DFT results

transition-state theory on r2SCAN+rVV10 run on non-crystalline InGaZnO4, reaction Zn-O + H2O → Zn-OH + H-O of one molecule with one Zn-O bond, at one 1.89 Å bond picked as typical, with the attacked Zn bonded to 4 O, and the leaving O to 2 Ga and 1 Zn at angles of 114° and 128° to the bond (remark: not checked against measurements; a learned potential made the glass; other bonds change too; the search is unsure in glasses with a metal; the attacked bond doesn't fully break; no tunnelling or back reaction) finished: log10 of the reaction rate per bond in s⁻¹ at 400 °C, in equilibrium with the gas at 1 bar = -4.1, log10 of the reaction rate per bond in s⁻¹ at 900 °C, in equilibrium with the gas at 1 bar = -0.2
r2SCAN-D4//ωB97X-D3(BJ) run on reaction RuH(PF3)4(g) → Ru(PF3)4(g) + H(g) (remark: not checked against measurements) finished: bond dissociation energy D_0 = 2.78 eV
transition-state theory on rev-vdW-DF2//r2SCAN+rVV10 run on clean W(110) surface, reaction Mo(MeCp)(CO)2(NO) → O* + C8H7MoNO2* (Mo(MeCp)(CO)2(NO) = dicarbonyl(methylcyclopentadienyl)(nitrosyl)molybdenum) at a full inhibitor layer of bis(dimethylamino)dimethylsilane (bound by SiMe2(NMe2)2 → SiC4H12N* + C2H6N*; 1.3 per nm²), 1.48 nm² cell, gas at 10 Pa (remark: not checked against measurements; a spectator ligand has slipped on or left its metal; an unconfirmed saddle; the inhibitors move aside, over an unknown barrier; with estimated vibrations) finished: log10 of the back-reaction rate constant in s⁻¹ at 250 °C = -15.3
HSE06 on r2SCAN geometries run on amorphous InGaZnO_x (In/Ga/Zn molar ratio 2/1/3), In atom (bonded to 5 O; 3.65 Å from the defect) at an O vacancy holding two H (charge 0; as two H on metals; the missing O was bonded to 1 In, 1 Ga and 2 Zn; nearest metals Ga at 1.9 Å, Zn at 2.1 Å, Zn at 2.1 Å, In at 2.4 Å and Zn at 3.3 Å) (remark: such values missed their lab check, which had only other elements; a learned potential made the glass; the sign means little, as η is near 1) finished: nuclear quadrupole interaction constant C_Q(¹¹⁵In) = 166 MHz
optB88-vdW//r2SCAN+rVV10 run on N-bound MoCl4 fragment from the reaction of MoCl5 with surface N-H (byproduct HCl) on amorphous Si3N4 having 4.3 NH2 and 4.3 NH per nm², H2 adsorbed, 1.16 nm² cell (remark: not checked against measurements; one patch of a glass that a learned potential made; the precursor's own reaction is doubtful; the slab has a lower form) finished: molecular ΔE_ads (negative for binding) = -0.11 eV
harmonic transition-state theory on optB88-vdW//rev-vdW-DF2 run on the reaction MoO(HCl)NCl3* → MoONCl3* + HCl* on Mo/N-terminated β-Mo2N(001) (remark: the same calculation in rev-vdW-DF2 missed its lab check on barriers; only an estimate, as no saddle converged) finished: log10(k_1/s⁻¹), forward step, T = 200 °C = 10.2, log10(k_1/s⁻¹), forward step, T = 300 °C = 10.7, log10(k_1/s⁻¹), forward step, T = 400 °C = 11.0
PBE0-D3(BJ) run on gaseous TiI4 finished: μ = 0.00 D, E(HOMO) = -7.77 eV, calculated HOMO-LUMO energy gap = 4.16 eV, E_ZPVE = 8.7 kJ/mol, standard molar entropy at 298 K = 411 J/(mol K), ω of the strongest IR band (harmonic) = 335 cm-1
B3LYP-D4/C-PCM with no outer waters run on neutral complex [Cu(C2H3N3)(OH)] in water, linear, singlet, ligand bound by 1 ring N, protonated at ring N; ligand, in any protonation state: 1,2,4-triazole finished: Cu–N_ring bond distance = 1.892 Å, Cu–O(hydroxo) bond length = 1.842 Å
harmonic transition-state theory on rev-vdW-DF2 run on the reaction CH3C* → CH3* + C* on Al/Co-terminated CoAl(110) (remark: this method missed its lab check on barriers) finished: log10(k_1/s⁻¹), forward step, T = 200 °C = -4.1, log10(k_1/s⁻¹), forward step, T = 300 °C = -1.1, log10(k_1/s⁻¹), forward step, T = 400 °C = 0.9
r2SCAN+rVV10 run on non-crystalline SiOₓ of composition x = 1.5 (Si44O66 cell), reaction Si-Si + HF → Si-F + H-Si of one molecule with one Si-Si bond, at one 2.34 Å bond picked as typical, with the attacked Si bonded to 2 O and 2 Si, and the leaving Si to 4 Si at angles of 96°, 97° and 104° to the bond (remark: this method missed its lab check on reaction energies; the glass is a bond-switching model) finished: Gibbs free energy of reaction at 25 °C with each gas at 1 bar = -0.40 eV, Gibbs free energy of reaction at 400 °C with each gas at 1 bar = 0.18 eV, Gibbs free energy of reaction at 900 °C with each gas at 1 bar = 0.92 eV
r2SCAN+rVV10 run on tetragonal (P42/nmc) Hf0.5Zr0.5O2 with Ga on 12.5% of the cation sites and compensating vacancies on 3.12% of the O sites, clamped to the polar phase's (001) plane at 0% biaxial strain, in its own lowest orientation, one quasi-random Hf14Zr14Ga4O62 cell (remark: not checked against measurements; the tetragonal cell is distorted, and is tetragonal only on average) finished: shortest pseudocubic lattice parameter = 5.015 Å, intermediate axis length of the pseudocubic unit cell = 5.052 Å, largest pseudocubic lattice parameter = 5.251 Å
LDA on r2SCAN geometries run on GaSb [#216], (111) coherent twin boundary, a rotation twin, under 2% compressive biaxial strain in the plane finished: potential energy offset for electrons across the fault, cation-face side minus anion-face side = -0.015 eV